DFT results

Crystal & Symmetry & Case & Theory & Remark & Result \\
\hline
C54 titanium disilicide & - & antisite silicon on the titanium sublattice & r2SCAN & not checked against measurements & lowest eigenvalue of the elastic dipole tensor (positive for lattice expansion) -4.6 eV; second-largest principal component of the elastic dipole tensor (positive if the defect expands the lattice) 0.6 eV; highest principal component of the elastic dipole tensor, P$_{max}$ (positive for expansion of the host) 5.6 eV \\
bare W(110) & - & inhibitor layer of CF3COOH (bound by CF3COOH → C2OF3* + O* + ½ H2), 1.48 nm² cell, 0.7 molecules per nm² & r²SCAN+rVV10 & the first product reacted further & van der Waals footprint of the molecules as a fraction of the surface area 0.19; maximum gap diameter, d$_{max}$ 8.8 Å; average height of each molecule's highest atom above the surface 3.7 Å \\
Mn at the coincidence interface of Cu(111) with Ta-terminated WC-type TaN(0001) & - & one solute atom per 0.66 nm², matched at 4:3 surface cells, rotated by 30°, TaN strained by -0.6% and -0.6% & PBEsol & the same calculation in r2SCAN missed its lab check; an idealized interface, with no sites tried inside the TaN; the conductor would break within itself first & Rice-Wang change in work of separation per solute atom, solute on the TaN fracture surface (negative if embrittling) 0.40 eV \\
Al$_{2}$La & #227 & off-center Cl on the Al site & r2SCAN & - & relaxation volume V$_{rel}$ calculated with a supercell of 192 lattice sites 10.7 Å^3; shortest defect–Al distance 2.64 Å; off-centre displacement of the Cl defect atom from its site 0.68 Å; Bader charge of the Cl defect atom -0.95 e \\
amorphous InGaZnO4 (cooled at 270 K/ps) & - & In atom (bonded to 6 O; 3.47 Å from the defect) at interstitial H (charge -1; as a hydroxyl; nearest metals Ga at 2.2 Å, In at 2.6 Å, In at 2.6 Å, Zn at 2.9 Å and In at 3.4 Å) & LAK on r²SCAN geometries & such values missed their lab check, which had only other elements; a learned potential made the glass; it may ionize in a larger cell; metals trap two of the electrons, and in HSE06 such forms are almost never as stable as charge +1; the sign means little, as η is near 1 & nuclear quadrupole interaction constant C_Q(¹¹⁵In) 194 MHz \\
an O vacancy near the interface of amorphous Al2O3 on amorphous InGaZn4O7 & - & 3.0 Å into the amorphous Al2O3 from interface 2, at a site bonded to 3 Al & HSE06 & one site in one model & net spin moment, q = 0 0.00 μ_B; shortest Al-Al distance across the vacancy in charge state 0 2.85 Å \\
amorphous multicomponent oxide with In, Ga and Zn cations in a mole ratio of 1:1:2 & - & O atom (neighbours Zn at 1.95 Å (which has 5 O), Zn at 1.99 Å (4 O), In at 2.10 Å (5 O), Zn at 2.12 Å (4 O)), quenched sample no. 3, free of defects, convolved with a 1 eV broadening function, energies calibrated on the observed peak of ZnO & r²SCAN with half a core hole & not checked against measurements; a learned potential made the glass & maximum cross-section σ$_{max}$ of the 1st of 2 O K-edge absorption peaks 1.48 Mb; X-ray absorption cross-section σ at the 2nd of 2 O K-edge peaks 0.53 Mb \\
methyl-terminated amorphous SiO$_{2}$ with residual OH (2.8 Si-CH$_{3}$ and 1.4 OH per nm²), a model of SiOCH & - & reaction O-H* + Ru(acac)3 → O-Ru(acac)2* + Hacac (Ru(acac)3 = tris(acetylacetonato)ruthenium) at a full inhibitor layer of (dimethylamino)trimethylsilane (bound by SiMe3(NMe2) + H* → SiC3H9* + C2H7N; 0.7 per nm²), at a gas pressure of 10 Pa, in a 1.45 nm² simulation cell & transition-state theory on HSE06-D3(BJ)//r²SCAN+rVV10 & not checked against measurements; one patch of a glass that a learned potential made; the separated products may be too high; the slab may have a lower form; with estimated vibrations & −k$_{B}$ d ln k$_{des}$/d(1/T) of the gaseous product at 250 °C 0.62 eV; log10 of the desorption rate constant of the gaseous product in s⁻¹ at 250 °C 12.0 \\